* Sc(Me-amd)3 adsorbed on Al/Sc-terminated Al3Sc(111) precovered with 2.5 CH3CH(CH2)CH3 per nm², 2.03 nm² cell, Me-amd: N,N'-dimethylacetamidinate: rev-vdW-DF2 minimum bond length from adsorbed-species scandium to surface aluminum 2.96 angstrom, shortest Sc_ads–Sc_surf distance 3.59 angstrom, minimum bond length from adsorbed-species nitrogen to surface scandium 2.29 angstrom, minimum bond length from adsorbed-species nitrogen to surface aluminum 2.06 angstrom, maximum Sc-N bond length within the adsorbate 2.42 angstrom, maximum C-N bond length within the adsorbate 1.47 angstrom